monoclinic Cr3SnO8 in No. 3 was studied in LDA, where its average DOS within approximately ±0.4 eV of the Fermi level equals 0.444 states/eV per atom, its degree of spin polarisation around E_F equals 96.83 % and its maximum local spin moment equals 2.091 μ_B.

Sr3Ru2O7 in I4/mmm (-1.6% biaxial strain in the (001) plane) was studied in r2SCAN, where its average DOS within approximately ±0.4 eV of the Fermi level equals 0.251 states/eV per atom, its degree of spin polarisation around E_F equals -77.48 %, its maximum local spin moment equals 1.423 μ_B, its ΔE vs. the undeformed cell equals 8.265 meV atom⁻¹ and its mean in-plane normal stress in the tension-positive convention equals -5.756 GPa.

tetragonal Ti8NiHg3 in No. 123 was studied in LDA, where its average DOS within approximately ±0.4 eV of the Fermi level equals 0.962 states/eV per atom.

tetragonal MoRu5CoAl5 in No. 119 was studied in HSE06, where its average DOS within approximately ±0.4 eV of the Fermi level equals 0.271 states/eV per atom.